DFT results

* fluorine incorporated in place of oxygen in the amorphous In$_2$O$_3$ network, O site, originally CN = 4 with r(O–In) = 2.09, 2.14, 2.21, 2.27 Å: HSE (remark: a learned potential made the glass; not checked against measurements; one site in one model) Fermi level, counted upwards from the conduction band minimum, at which the ion takes two electrons and parts into a neutral O vacancy and a distant ion (charge +1) 0.86 eV
* F on O's site in amorphous InGaZnO4 of low density (4.75 g/cm³), at an O site originally bonded to In at 2.11 Å, In at 2.14 Å, In at 2.26 Å: HSE06 (relaxed in HSE06) (remark: a learned potential made the glass; not checked against measurements; one site in one model) Fermi level, counted upwards from the conduction band minimum, at which the ion takes two electrons and parts into a neutral O vacancy and a distant ion (charge +1) 0.21 eV
* F on O's site in amorphous In-Ga-Zn oxide (In:Ga:Zn = 4:2:3), at an O site originally bonded to Zn at 1.94 Å, In at 2.12 Å, In at 2.24 Å, In at 2.28 Å: HISS (remark: a learned potential made the glass; not checked against measurements; one site in one model) Fermi level, counted upwards from the conduction band minimum, at which the ion takes two electrons and parts into a neutral O vacancy and a distant ion (charge +1) 0.24 eV
* Cl_O in amorphous In-Ga-Zn-O (In:Ga:Zn = 1:4:1), where the host O atom was bonded to Zn at 1.96 and 1.98 Å, to Ga at 2.02 Å and to In at 2.17 Å: DD-PBE0 (remark: a learned potential made the glass; not checked against measurements; one site in one model) Fermi level, counted upwards from the conduction band minimum, at which the ion takes two electrons and parts into a neutral O vacancy and a distant ion (charge +1) -0.07 eV
* F_O in amorphous In-Ga-Zn-O (In:Ga:Zn = 5:1:6), mean of the values at the individual sites: r²SCAN (remark: a learned potential made the glass; not checked against measurements; some of the neutral vacancies are shallow in r2SCAN, and may ionise in a larger cell) Fermi level, counted upwards from the conduction band minimum, at which the ion takes two electrons and parts into a neutral O vacancy and a distant ion (charge +1) 0.80 eV
* F_O in amorphous In-Ga-Zn-O (In:Ga:Zn = 2:3:1), at an O position whose bonds measured 1.86 and 2.06 Å to Ga and 2.20 and 2.23 Å to In before the defect was created: r²SCAN (remark: a learned potential made the glass; not checked against measurements; one site in one model) Fermi level, counted upwards from the conduction band minimum, at which the ion takes two electrons and parts into a neutral O vacancy and a distant ion (charge +1) 0.46 eV
* F dopant at the O site of amorphous Ga-Zn-O with cation ratio Ga:Zn = 2:1, at an O site with original Ga–O bond lengths of 1.86, 1.92 and 2.02 Å: r²SCAN (remark: a learned potential made the glass; not checked against measurements; one site in one model) Fermi level, counted upwards from the conduction band minimum, at which the ion takes two electrons and parts into a neutral O vacancy and a distant ion (charge +1) 0.55 eV
* F on O's site in amorphous In-Zn oxide (In:Zn = 1:3), at an O site originally bonded to In at 2.08 Å, In at 2.11 Å, Zn at 2.15 Å, In at 2.35 Å: HSE (remark: a learned potential made the glass; not checked against measurements; one site in one model) Fermi level, counted upwards from the conduction band minimum, at which the ion takes two electrons and parts into a neutral O vacancy and a distant ion (charge +1) 0.58 eV
* F on O's site in amorphous In-Zn oxide (In:Zn = 1:2), at an O site originally bonded to In at 2.11 Å, In at 2.13 Å, In at 2.26 Å, In at 2.32 Å: HSE06 (relaxed in HSE06) (remark: a learned potential made the glass; not checked against measurements; one site in one model; may include the glass's own relaxation; includes a lasting rearrangement of the glass) Fermi level, counted upwards from the conduction band minimum, at which the ion takes two electrons and parts into a neutral O vacancy and a distant ion (charge +1) 0.44 eV
* chlorine incorporated in place of oxygen in the amorphous Ga$_2$O$_3$ network, at an O site with original Ga–O bond lengths of 1.90, 1.90 and 1.98 Å: HSE (remark: a learned potential made the glass; not checked against measurements; one site in one model) Fermi level, counted upwards from the conduction band minimum, at which the ion takes two electrons and parts into a neutral O vacancy and a distant ion (charge +1) -0.21 eV
* F dopant at the O site of amorphous Ga-Zn-O with cation ratio Ga:Zn = 1:5, parent site O, CN = 4: Ga (1.84 Å), Zn (1.96, 2.06, 2.15 Å): r²SCAN (remark: a learned potential made the glass; not checked against measurements; one site in one model) Fermi level, counted upwards from the conduction band minimum, at which the ion takes two electrons and parts into a neutral O vacancy and a distant ion (charge +1) 0.24 eV
* Cl on O's site in amorphous In-Ga oxide (In:Ga = 1:1), at an O site originally bonded to Ga at 1.84 Å, Ga at 1.86 Å, In at 2.08 Å: HSE (remark: a learned potential made the glass; not checked against measurements; one site in one model; a lower form exists; includes a lasting rearrangement of the glass) Fermi level, counted upwards from the conduction band minimum, at which the ion takes two electrons and parts into a neutral O vacancy and a distant ion (charge +1) 0.50 eV
* F_O in amorphous In-Ga-Zn-O (In:Ga:Zn = 1:1:2), where the host O atom was bonded to Zn at 1.94 and 2.00 Å, to In at 2.12 Å and to Ga at 2.14 Å: HSE06 (relaxed in HSE06) (remark: a learned potential made the glass; not checked against measurements; one site in one model; includes a lasting rearrangement of the glass) Fermi level, counted upwards from the conduction band minimum, at which the ion takes two electrons and parts into a neutral O vacancy and a distant ion (charge +1) 0.24 eV
* Cl dopant at the O site of amorphous In-Zn-O with cation ratio In:Zn = 1:1, O site, original bond lengths 1.95 Å (Zn), 2.05 Å (In), 2.11 Å (In): r²SCAN (remark: a learned potential made the glass; not checked against measurements; one site in one model; includes a lasting rearrangement of the glass) Fermi level, counted upwards from the conduction band minimum, at which the ion takes two electrons and parts into a neutral O vacancy and a distant ion (charge +1) 0.97 eV